ordered Mg₀.₇₅Hg₀.₂₅O [Pmn2₁]; r2SCAN; formation energy per atom -2.20 eV/atom
NbMnTe₅ [P2₁/m]; r²SCAN+rVV10; Vzz at the Mn nucleus -1.34 ×10²¹ V/m²; (Vxx − Vyy)/Vzz at the Mn site 0.46; Mn quadrupolar coupling magnitude 10.7 MHz; highest Mn NQR frequency 3.10 MHz; Vzz at the Nb nucleus -3.02 ×10²¹ V/m²; (Vxx − Vyy)/Vzz at the Nb site 0.82
TaSr₂Na₃O₆ [C2/m]; r2SCAN; NN Ta–O separation 2.02 Å; NN Na–O separation 2.34 Å; NN Sr–O separation 2.47 Å
Ni₇TaAs₂ [I4/mmm]; r2SCAN; electron occupation of the 4p subshell per arsenic atom 3.9; normalized first moment of the occupied As 4p projected density of states about EF -5.30 eV
Y₆BSe₃S₂ [C2/m]; r2SCAN; Vzz at the B nucleus -0.04 ×10²¹ V/m²; (Vxx − Vyy)/Vzz at the B site 0.39; B quadrupolar coupling magnitude 0.041 MHz; highest B NQR frequency 0.021 MHz; Vzz at the S nucleus -0.29 ×10²¹ V/m²; (Vxx − Vyy)/Vzz at the S site 0.12
HfHgCl₆ [R-3]; r²SCAN+rVV10 shifted to the HSE06 gap; refractive index for 589 nm light polarised normal to the c axis 2.11; real part of the refractive index for E ∥ c at 589 nm 2.13
Fe₂K₃O₄ [Fdd2]; r²SCAN+U; magnetization 0.081 T
C₈H₇BrO₃ [C2/c]; r²SCAN+rVV10 shifted to the HSE06 gap; n (E ∥ b, λ = 589 nm) 1.65; n(589 nm) nearly ⊥ bc 1.87; refractive index (589 nm, 6° from c) 1.98
Ba2PdAuAl4 [Amm2]; r2SCAN; mean atomic volume 25.1 Å³ per atom
MnCu₂SiTe₄ [I-42m]; r²SCAN+rVV10; formation energy per atom -0.20 eV/atom
PtInGa2 [Cmcm]; r2SCAN; ⟨V_Bader⟩(Pt) 22.6 Å^3; ⟨V_Bader⟩(In) 18.1 Å^3; ⟨V_Bader⟩(Ga) 15.8 Å^3
C₆H₄Br₂S [P2₁/c]; r²SCAN+rVV10 shifted to the HSE06 gap; static index of refraction (electronic only) 1.98; optical dielectric constant 3.93; index of refraction n for 589 nm light 2.09; zero-frequency electronic birefringence Δn(0) 0.481; birefringence Δn at 589 nm 0.633; Abbe's number 11
CuB4O7 [Cmcm]; r2SCAN; NN B–O separation 1.42 Å; NN Cu–O separation 1.96 Å
Suzuki-type MnNa₆Cl₈; r²SCAN+U; electron occupation of the 3d subshell per manganese atom 5.2; centre of gravity of the occupied Mn 3d states with respect to the top of the valence band -2.62 eV; electron occupation of the 3p subshell per chlorine atom 5.7; centre of gravity of the occupied Cl 3p states with respect to the top of the valence band -1.99 eV
Y6GeC2S3 [C2/m]; r2SCAN; mean atomic volume 20.6 Å³ per atom
Ba₄AsS₂Br [P2/m]; r²SCAN+rVV10 shifted to the HSE06 gap; refractive index (589 nm, 46° from c) 2.39; n (E ∥ b, λ = 589 nm) 2.43; refractive index at 589 nm in a direction 27° from the a axis 2.61
SnAuYb [Imm2]; r2SCAN; electronic density of states at the Fermi level N(EF) 0.64 per eV per atom
TcK₂Br₅Cl [I4mm]; r²SCAN+rVV10; hole eff. mass (ab plane) 2.2 m_e; effective hole mass along the crystallographic c axis 1.9 m_e
TaSnTe₂ [P6₃/mmc]; r²SCAN+rVV10; NN Ta–Te separation 2.77 Å; NN Sn–Te separation 3.13 Å
La₃SiBr₃ [I4₁32]; r²SCAN+rVV10; mean Bader effective charge QB of La 1.50 e; mean Bader effective charge QB of Si -2.07 e; mean Bader effective charge QB of Br -0.80 e
PbAgNa₂Cl₈ [P-1]; r²SCAN+rVV10; total magnetic moment per atom 0.00 μ_B/atom
Rh₃Sb [P6₃/mmc]; r2SCAN; mean Bader effective charge QB of Rh -0.23 e; mean Bader effective charge QB of Sb 0.69 e
RhFeCaGe₂ [I-4m2]; r2SCAN; ⟨V_Bader⟩(Ca) 13.3 Å^3; ⟨V_Bader⟩(Fe) 13.6 Å^3; ⟨V_Bader⟩(Rh) 20.3 Å^3; ⟨V_Bader⟩(Ge) 20.1 Å^3
Zn₃Au₂AgSc₂ [P-4m2]; r2SCAN; formation energy per atom -0.47 eV/atom